First-principles data

vdW-DF2 run on Sn2S2SeTe (P1), neutral Te vacancy (site 1 of 2), 24-atom cell, from the pure elements (remark: doubtful: it includes the strain energy of another functional's geometry) finished: E_form = -0.11 eV
GGA-PBEsol run on PtNiCuAl3 (I4/mmm), neutral Pt-on-Ni antisite (site 2 of 2), 24-atom cell, from the pure elements finished: E_form = -0.60 eV
rSCAN run on Ga3P2As (I-4m2), v(Ga)⁰ (next to 4 P), 30-atom cell, from the pure elements (remark: doubtful: it includes the strain energy of another functional's geometry) finished: E_form = 4.50 eV
r²SCAN+SOC run on WMoN2 (Pmc21), neutral Mo vacancy, 32-atom cell, from the pure elements (remark: doubtful: it includes the strain energy of another functional's geometry) finished: E_form = 0.38 eV
GGA-PBEsol run on Ti2SiGe (Pmmm), neutral Si vacancy, 32-atom cell, from the pure elements finished: E_form = 2.10 eV
GGA-PBEsol run on ordered Ga1.5Al0.5O3 (Cm), O(i)⁰, 30-atom cell, from the pure elements finished: E_form = 2.07 eV
PET-OMat-S (machine-learned potential) run on ordered W0.5Mo0.5S0.5Te1.5 (P3m1), Te(i)⁰, 24-atom cell, from the pure elements (remark: doubtful: it includes the strain energy of another functional's geometry) finished: E_form = 3.94 eV
r²SCAN run on ordered Mg0.25Zn0.75O (Amm2), Zn(Mg)⁰, 32-atom cell, from the pure elements finished: E_form = 2.52 eV
r²SCAN run on ordered Hf0.25Ti0.75Si2 (C222), v(Ti)⁰ (site 2 of 2), 36-atom cell, from the pure elements finished: E_form = 4.13 eV
GGA-PBE run on NbTa2C3 (P-3m1), v(Nb)⁰, 24-atom cell, from the pure elements (remark: doubtful: it includes the strain energy of another functional's geometry) finished: E_form = 4.26 eV
PBE+D3(BJ) run on BiSb3SeTe5 (Cm), H(i)⁰, 30-atom cell, from the pure elements (remark: doubtful) finished: E_form = 1.07 eV
GGA-PBE run on GaAl2As2Sb (P3m1), neutral Ga vacancy, 24-atom cell, from the pure elements (remark: doubtful: it includes the strain energy of another functional's geometry) finished: E_form = 2.50 eV
rSCAN run on ZnNaAs (P4/nmm), Zn(i)⁰, 24-atom cell, from the pure elements (remark: doubtful: it includes the strain energy of another functional's geometry) finished: E_form = 2.57 eV
optB88-vdW run on ordered Ge0.75Sn0.25 (P-4m2), Sn(i)⁰, 32-atom cell, Ge-rich (remark: doubtful: it includes the strain energy of another functional's geometry) finished: E_form = 3.32 eV
r²SCAN+D3(BJ) run on InGa3S4 (P3m1), neutral S vacancy (site 2 of 4), 32-atom cell, from the pure elements finished: E_form = 3.61 eV
PET-OMAD-S (machine-learned potential) run on ordered Hf0.25Zr0.5Ti0.25N (I4/mmm), Ti(Hf)⁰, 32-atom cell, from the pure elements finished: E_form = 0.30 eV